[DFT-PBEsol] LaPdSi (P6_3/mmc): ΔHf = -0.92 eV atom⁻¹
[DFT-PBEsol] La2Co2Pb3GeSi2 (C2): ΔHf = -0.38 eV atom⁻¹
[r2SCAN+SOC] Ti3TaSn2 (P-3m1) (remark: doubtful: it includes the strain energy of another functional's geometry): ΔHf = -0.33 eV atom⁻¹
[DFT-HSE06] Mg6ZnIn2 (P-62m) (remark: doubtful: it includes the strain energy of another functional's geometry): ΔHf = -0.10 eV atom⁻¹
[DFT-r2SCAN] SrPbScBiO6 (R3): ΔHf = -2.26 eV atom⁻¹
[DFT (LDA)] VPt3S2Se6 (Pm) (remark: doubtful: it includes the strain energy of another functional's geometry): ΔHf = -0.42 eV atom⁻¹
[r2SCAN+rVV10] LaScAl2O6 (Imm2) (remark: doubtful: it includes the strain energy of another functional's geometry): ΔHf = -3.64 eV atom⁻¹
[r2SCAN+rVV10] VMo2 (C2/m): ΔHf = -0.13 eV atom⁻¹
[PET-OMat-S (machine-learned potential)] PtCd4 (I4/m): ΔHf = -0.15 eV atom⁻¹
[r2SCAN+D3(BJ)] Bi3SbS2Se2Te2 (Pm): ΔHf = -0.34 eV atom⁻¹
[MACE-MPA-0 (machine-learned potential)] VTaNbC3 (I4mm): ΔHf = -0.52 eV atom⁻¹
[r2SCAN+D4] InGaP2 (P3m1) (remark: doubtful: it includes the strain energy of another functional's geometry): ΔHf = -0.39 eV atom⁻¹
[HSE06+D3(BJ)] Hf3S4Te2 (C2/m), freestanding sheet, 1L (remark: doubtful: it includes the strain energy of another functional's geometry): ΔHf = -1.41 eV atom⁻¹
[MS0] Al2Ga3Sb3Se3 (Pmm2) (remark: doubtful: it includes the strain energy of another functional's geometry): ΔHf = -0.38 eV atom⁻¹
[optB88-vdW] W4Ge3Si5 (Amm2) (remark: doubtful: it includes the strain energy of another functional's geometry): ΔHf = 0.04 eV atom⁻¹
[MS2] Ti3Te (Pm-3n) (remark: doubtful: it includes the strain energy of another functional's geometry): ΔHf = -0.41 eV atom⁻¹
[DFT (LDA)] NbRhAu (I4mm) (remark: doubtful: it includes the strain energy of another functional's geometry): ΔHf = -0.31 eV atom⁻¹
[DFT-HSE06] Ga12Sn3Sb6TeS2 (Fmm2): ΔHf = -0.21 eV atom⁻¹
[DFT-r2SCAN] Cu3SeSCl2 (C2): ΔHf = -0.30 eV atom⁻¹
[optB86b-vdW] Pb3SSeTe (C2/m) (remark: doubtful: it includes the strain energy of another functional's geometry): ΔHf = -0.54 eV atom⁻¹
[WC] KGaS2 (Pna2_1) (remark: doubtful: it includes the strain energy of another functional's geometry): ΔHf = -1.08 eV atom⁻¹
[r2SCAN+SOC] TaRh3 (P6_3/mmc) (remark: doubtful: it includes the strain energy of another functional's geometry): ΔHf = -0.62 eV atom⁻¹
[DFT-r2SCAN] MgYPdAg (F-43m): ΔHf = -0.54 eV atom⁻¹
[DFT-r2SCAN] RhCo3 (Pm-3m) (remark: doubtful): ΔHf = -0.02 eV atom⁻¹
[SevenNet-0 (machine-learned potential)] La2ZnGa2 (C2/m): ΔHf = -0.58 eV atom⁻¹
[PET-MAD-S 1.6 (machine-learned potential)] Ge4Sn (C2/m): ΔHf = 0.03 eV atom⁻¹
[SevenNet-l3i5 (machine-learned potential)] Ti4SnN2O (P-6m2): ΔHf = -1.60 eV atom⁻¹
[DFT-r2SCAN] AgCuNiSn (P2_1/m): ΔHf = 0.05 eV atom⁻¹
[DFT-r2SCAN] AlB6N4P3 (R3m): ΔHf = -0.54 eV atom⁻¹
[DFT-HSE06] Nb2Co3Ge (P63/mmc) (remark: doubtful: it includes the strain energy of another functional's geometry): ΔHf = 0.01 eV atom⁻¹
[DFT-PBEsol] PdCo2NiGe2 (P3m1): ΔHf = -0.27 eV atom⁻¹
[MACE-MPA-0 (machine-learned potential)] Li6TaBiO8 (Fmm2): ΔHf = -2.15 eV atom⁻¹